Calculated properties

Sc$_3$P$_2$(100) (Pnma), Sc termination above P and Sc / r²SCAN / E$_{vac}$ − E$_F$: 3.46 eV
ordered NbW$_{0.25}$Mo$_{0.75}$(001) (P4/mmm), Mo termination above Nb, Mo, Nb and Mo / r²SCAN / E$_{vac}$ − E$_F$: 3.79 eV
BiInTe2 (R3m), (01-12) surface, ending in half a plane of In over Te / r2SCAN+rVV10 / E$_{vac}$ − E$_F$: 4.15 eV
DyIr2B2(010) (Fddd, orthorhombic), outermost layer B, subsurface DyIr2 / r²SCAN / E$_{vac}$ − E$_F$: 4.61 eV
Ca2ZnAl3 (Cm), (20-1) surface, ending in Ca over Al and Al / r²SCAN / E$_{vac}$ − E$_F$: 2.96 eV
V$_7$TiO$_{12}$(001) (P1), 2 O termination above 2 V / r²SCAN / E$_{vac}$ − E$_F$: 3.90 eV
NbTi$_5$C$_5$(010) (C2/m), NbTi5C5 termination above NbTi5C5 / r²SCAN / E$_{vac}$ − E$_F$: 3.87 eV
Co$_{12}$Eu$_2$P$_7$(10$\bar{1}$0) (P$\bar{6}$), CoP termination above Co / r²SCAN / E$_{vac}$ − E$_F$: 4.52 eV
AlHf$_4$Si$_4$(001) (C2/m), HfSi termination above HfSi and HfSi / r²SCAN / E$_{vac}$ − E$_F$: 3.77 eV
Rh2Al5 (P63/mmc), (10-11) surface, ending in Al over 2 Rh / r²SCAN / E$_{vac}$ − E$_F$: 4.53 eV
AlVMn$_2$(111) (Fm$\bar{3}$m), V termination above Mn / r²SCAN / E$_{vac}$ − E$_F$: 3.78 eV
Al$_{18}$Mn$_2$Mg$_3$(111) (Fd$\bar{3}$m), 3 Al termination above 3 Al and 6 Al / r²SCAN / E$_{vac}$ − E$_F$: 4.32 eV
WC-type tantalum nitride(10$\bar{1}$0), N termination above Ta / r²SCAN / E$_{vac}$ − E$_F$: 5.40 eV; vs experimental value: TaN (phase not stated): work function 4.3 eV (film, approximate, gate metal)
TiRuSi (Ima2), (110) surface, ending in Ti over Ru, Ti and RuSi / r²SCAN / E$_{vac}$ − E$_F$: 3.78 eV
In$_2$Pd$_4$YSr(10$\bar{1}$1) (P$\bar{6}$m2), Sr termination above Pd / r²SCAN / E$_{vac}$ − E$_F$: 2.80 eV
L12 FePd3 (Pm-3m), (110) surface, ending in half a plane of FePd over 2 Pd / r²SCAN / E$_{vac}$ − E$_F$: 4.62 eV
HoFe4Al8 (I4/mmm), (101) surface, ending in HoFe2Al2 over Al / r²SCAN / E$_{vac}$ − E$_F$: 3.93 eV
L12 FeNi3 (Pm-3m), (111) surface, ending in FeNi3 over FeNi3 / r²SCAN / E$_{vac}$ − E$_F$: 5.05 eV
Sn$_2$Pd$_4$LaBa(10$\bar{1}$0) (P$\bar{6}$m2), BaPd$_2$ termination above LaPd$_2$ / r²SCAN / E$_{vac}$ − E$_F$: 2.90 eV
Sn$_4$Co$_6$B(0001) (P6$_3$/mmc), 2 Sn termination above 3 Co / r²SCAN / E$_{vac}$ − E$_F$: 4.59 eV
InPd$_2$Er$_2$(201) (P4/mbm), Pd termination above Er / r²SCAN / E$_{vac}$ − E$_F$: 3.65 eV
GaNiGe(100) (F$\bar{4}$3m), GaGe termination above Ni / r²SCAN / E$_{vac}$ − E$_F$: 4.58 eV
Pd$_2$YbSi$_2$(001) (I4/mmm), a half-occupied layer of Si termination above 2 Pd / r²SCAN / E$_{vac}$ − E$_F$: 4.74 eV
VCr3Al2C2 (P3m1), (10-11) surface, ending in Al over Cr and C / r²SCAN / E$_{vac}$ − E$_F$: 4.40 eV